Calculated properties

## RuAl (space group Pm-3m), Mn on Al's site
RPBE + defect scattering theory results
remark: not checked against measurements
residual resistivity in the dilute limit: 4.89 μΩ cm per at.%